[DFT (PBE)] C₂Ca-II: lowest optical phonon frequency at Γ (imaginary shown as negative) = 75.86 cm^-1
[DFT (PBE)] cubic SrHfO3 (Pm-3m), +1.6% uniaxial strain along [110], other dimensions held: lowest optical phonon frequency at Γ (imaginary shown as negative) = -50.47 cm^-1, ε∞ (isotropic average) = 4.366, zero-frequency electronic refractive index (directional average) = 2.090